Simulation summary

Si–N hydrolysis at SiF₂-NH in cyclic SiF₂NH(SiH₂NH)₃ (silicon nitride cluster model, aq, H₃PO₄-assisted), extra explicit waters: 3, etchant: 1 M, mechanism: associative; LC-ωPBE-D3(BJ)/SMD//B3LYP-D4 (remark: this method missed its lab check); free energy of the seventh intermediate, an adduct, with respect to the isolated reactants at 25 °C: 1.1 kJ/mol; Gibbs energy of the eighth transition state relative to the separated reactants (H transfer, 25 °C): 4.7 kJ/mol; Gibbs energy of the eighth intermediate relative to the separated reactants (adduct, 25 °C): -4.6 kJ/mol; Gibbs energy of the ninth transition state relative to the separated reactants (Si-N breaks, 25 °C): 20.0 kJ/mol; relative Gibbs energy of the post-reaction complex (25 °C, separated reactants as zero): -43.2 kJ/mol